Computed values

formula	system	method	remark	result
amorphous MoO3 with 4.1 OH per nm² (a model of molybdenum's native oxide)	reaction O-H* + Ru(EtCp)2 → O-Ru(EtCp)* + EtCpH (Ru(EtCp)2 = bis(ethylcyclopentadienyl)ruthenium) at a full inhibitor layer of (dimethylamino)trimethylsilane (bound by SiMe3(NMe2) + H* → SiC3H9* + C2H7N; 2.7 per nm²), less one molecule per cell,, 1.46 nm² cell	rev-vdW-DF2//r²SCAN+rVV10	not checked against measurements; one patch of a glass that a learned potential made	reaction energy (from the separated reactants to the adsorbed products) 0.00 eV; reaction energy (from the separated reactants to the separated products) 1.47 eV
clean (110) surface of tungsten	reaction Si2Cl6 → Si(SiCl3)Cl2* + Cl* at a full inhibitor layer of butanethiol (bound by BuSH → C4H9S* + ½ H2; 6.1 per nm²), less one molecule per cell,, 1.48 nm² surface unit cell	optB88-vdW//r²SCAN+rVV10	not checked against measurements; from a constrained structure, not a true saddle; the reference layer relaxed to a lower form; the top may be a constrained point on the way into the layer	transition-state energy (relative to the separated reactants) 0.56 eV; activation barrier (from the adsorbed state) 1.30 eV; shift of the transition-state energy by the inhibitor (inhibited less uninhibited surface, each at its best site) 1.13 eV
amorphous WO3 with 4.1 OH per nm² (a model of tungsten's native oxide), carrying the product of O-H* + Ru(EtCp)(dmpd) → O-Ru(EtCp)* + Hdmpd	reaction Ru(EtCp)* + H2 → RuH(EtCp)* + H* (with that H on an atom that held the fragment), 1.46 nm² surface unit cell	optB88-vdW//r²SCAN+rVV10	not checked against measurements; one patch of a glass that a learned potential made; the adsorbed and transition states count from slightly different forms of the surface; the precursor's own reaction is doubtful; the reference surface relaxed to a lower form	activation barrier (from the adsorbed state) 1.26 eV
clean (111) surface of platinum	reaction MoCl5 → MoCl4* + Cl* at a full inhibitor layer of butylphosphonic acid (bound by BuPO3H2 → PC4H10O3* + ½ H2; 4.8 per nm²), 1.67 nm² surface unit cell	r²SCAN+rVV10	not checked against measurements; the inhibitors move aside, over an unknown barrier; the top may be a constrained point on the way into the layer	transition-state energy (relative to the separated reactants) 1.31 eV; shift of the transition-state energy by the inhibitor (inhibited less uninhibited surface, each at its best site) 4.41 eV
clean TiN (100) facet	reaction Mo(CO)6 → Mo(CO)5* + CO* at a full inhibitor layer of pyridine (bound by pyridine → C5H4N* + ½ H2; 4.5 per nm²), 1.78 nm² surface unit cell	r²SCAN+rVV10	not checked against measurements; from a constrained structure, not a true saddle; its electronic state is in doubt; the inhibitors move aside, over an unknown barrier	activation barrier (from the adsorbed state) 4.29 eV
H/Co(0001) (θ = 1 ML, fcc hollows)	reaction Ru(tmm)(CO)3 → C7H5O3Ru* + H* (by C-H scission; Ru(tmm)(CO)3 = tricarbonyl(trimethylenemethane)ruthenium), 0.84 nm² surface unit cell	RPBE//r²SCAN+rVV10	not checked against measurements	reaction energy (from the separated reactants to the adsorbed products) 3.00 eV
a-HfO$_{2}$ (6.7 OH/nm²)	(cyclopentadienyl)tris(dimethylamido)zirconium adsorbed on a full inhibitor layer of (dimethylamino)trimethylsilane (bound by SiMe3(NMe2) + H* → SiC3H9* + C2H7N; 2.5 per nm²), less one molecule per cell,, 1.19 nm² surface unit cell	rev-vdW-DF2//r²SCAN+rVV10	not checked against measurements; one patch of a glass that a learned potential made	molecular adsorption energy (negative if bound) -0.99 eV
Si(100)(2×1) saturated with one OH/H pair per dimer (all OH on one side of the row)	MoCl5 adsorbed, supercell area 1.18 nm², p$_{gas}$ = 10 Pa	transition-state theory on optB88-vdW//r²SCAN+rVV10	not checked against measurements; a lower, reacted state exists; includes a surface proton's move	log10 of the equilibrium fractional coverage by the intact molecule, ignoring reactions (250 °C) 0.0
model SiOCH: methylated a-SiO$_{2}$, 2.8 Si-CH$_{3}$ nm⁻², 1.4 OH nm⁻²	reaction O-H* + AlH3(NMe3) → O-AlH2(NMe3)* + H2 (AlH3(NMe3) = trihydrido(trimethylamine)aluminium) at a full inhibitor layer of (dimethylamino)trimethylsilane (bound by SiMe3(NMe2) + H* → SiC3H9* + C2H7N; 0.7 per nm²), supercell area 1.45 nm², p$_{gas}$ = 10 Pa	transition-state theory on optB88-vdW//r²SCAN+rVV10	not checked against measurements; one patch of a glass that a learned potential made; the slab may have a lower form; with estimated vibrations	log10 of the net rate per site in s⁻¹, ignoring competing reactions (150 °C) -10.4; log10 of the net rate per site in s⁻¹, ignoring competing reactions (250 °C) -8.6; log10 of the net rate per site in s⁻¹, ignoring competing reactions (350 °C) -7.3
bare Cu(111)	reaction SiH(NMe2)3 → Si(NMe2)3* + H* (SiH(NMe2)3 = tris(dimethylamino)silane) at a full inhibitor layer of butanethiol (bound by BuSH → C4H9S* + ½ H2; 6.1 per nm²), less one molecule per cell,, 1.48 nm² cell, gas at 10 Pa	transition-state theory on rev-vdW-DF2//r²SCAN+rVV10	not checked against measurements; a surface atom is drawn up, over an unknown barrier; from a constrained structure, not a true saddle; with estimated vibrations	Arrhenius activation energy of the reaction from the adsorbed state (250 °C) 3.30 eV; log10 of the rate constant of the reaction from the adsorbed state in s⁻¹ (250 °C) -19.7; log10 of the reaction probability per collision (250 °C) -34.9
disordered RuO2 layer on Ru(0001), with 3.8 OH per nm² (a model of ruthenium's native oxide)	reaction Ru(EtCp)2 → C14H17Ru* + H* (by C-H scission; Ru(EtCp)2 = bis(ethylcyclopentadienyl)ruthenium) at a full inhibitor layer of butylphosphonic acid (bound by BuPO3H2 + OH* → PC4H10O3* + H2O; 3.8 per nm²), 1.57 nm² cell	r²SCAN+rVV10	one patch of a glass that a learned potential made	reacting H-O distance at the transition state 1.34 Å; reacting C-H distance at the transition state 2.06 Å; reacting C-Ru distance at the transition state 2.05 Å
clean (0001) surface of ruthenium	HfCl4 adsorbed on a full inhibitor layer of imidazole (bound by imidazole → C3H3N2* + ½ H2; 4.4 per nm²), less one molecule per cell,, 1.57 nm² surface unit cell	transition-state theory on optB88-vdW//r²SCAN+rVV10	not checked against measurements; with estimated vibrations	Arrhenius activation energy of molecular desorption (250 °C) 2.45 eV; log10 of the rate constant of molecular desorption in s⁻¹ (150 °C) -11.6; log10 of the rate constant of molecular desorption in s⁻¹ (250 °C) -6.0; log10 of the rate constant of molecular desorption in s⁻¹ (350 °C) -2.2
hexagonal-phase La$_{2}$O$_{3}$(0001) hydroxylated to 10.0 OH groups/nm²	MoO2Cl2 adsorbed on a full inhibitor layer of aniline (bound by aniline + OH* → C6H6N* + H2O; 3.3 per nm²), 1.20 nm² surface unit cell	optB88-vdW//r²SCAN+rVV10	not checked against measurements; the slab has a lower form; the surface has many forms, and lower ones may exist	molecular adsorption energy (negative if bound) -0.89 eV
Ge(100)-(2×1) with two H per dimer, one on each dimer atom	reaction Ge-H* + MoO2Cl2 → Ge-Cl* + MoHO2Cl, 1.28 nm² surface unit cell	HSE06-D3(BJ)//r²SCAN+rVV10 with a ωB97M-V cluster correction	not checked against measurements	reaction energy (from the separated reactants to the adsorbed products) -0.15 eV; reaction energy (from the separated reactants to the separated products) 0.47 eV; desorption energy of the gaseous product 0.62 eV
amorphous Ta$_{2}$O$_{5}$ with 4.7 OH per square nanometre, following O-H* + MoO$_{2}$Br$_{2}$ → O-MoO$_{2}$Br* + HBr	reaction MoO2Br* + H2 → MoHO2* + HBr, 1.27 nm² surface unit cell	r²SCAN+rVV10	one patch of a glass that a learned potential made; the precursor's own reaction is doubtful; the slab has a lower form	Bader charge of the reacting Mo atom at the transition state 2.55 e; Bader charge of the reacting Br atom at the transition state -0.43 e
wurtzite CoO(0001) with 5.7 bridging OH per nm² (a model of native cobalt oxide)	reaction HfCp(NMe2)3 → Hf(C5H5)(NMe2)2* + NMe2* (HfCp(NMe2)3 = (cyclopentadienyl)tris(dimethylamido)hafnium), 1.40 nm² surface unit cell	optB88-vdW//r²SCAN+rVV10	r2SCAN+rVV10 missed its lab check on barriers; a lower path may exist; this method nearly closes the oxide's gap	transition-state energy (relative to the separated reactants) -1.38 eV